Simulation summary

(101) surface of α-cristobalite SiO2 with a single-silanol density of 4.9 nm⁻², etch step (*NH)SiF(CH3)2 + HF(g) → *NH2 + SiF2(CH3)2(g) (HF breaking the last Si-N back bond), 1.63 nm² cell by RPBE//r2SCAN+rVV10 (remark: r2SCAN+rVV10 missed its lab check on barriers) => Ea (from the adsorbed state) 0.64 eV, transition-state energy relative to the separated reactants 0.52 eV, backward barrier from the surface-bound products 1.36 eV